DFT results

Crystal  Symmetry  Theory  Wire grid's extinction ratio at 193 nm [dB]  Wire grid's transmittance at 193 nm [%]
Pb3MoO6  P21/m  Meep, on r²SCAN with the gap of HSE06  36.8  26